[DFT-PBEsol] ZrTaMo14 (space group Cmmm), neutral Mo vacancy defect (v_Mo) (site 1 of 6), 32-atom cell: average DOS within approximately ±0.4 eV of the Fermi level = 0.678 states/eV per atom
[r²SCAN+D3(BJ)] PdZrAs2 (space group P4/nmm): calculated bandgap energy = 0.0 eV